Calculated properties

Within DFT-r2SCAN, SrNiSn2 in Pnma is found to have a wavelength (dip in reflectance) of 630 nm and a reflectance (dip in reflectance) of 44 %.
Sr2MgAg3 in Cm was studied in DFT-r2SCAN, where its width of hyperbolic range equals 0.00 eV and its mean interband ε2 from 800 to 2500 nm equals 30.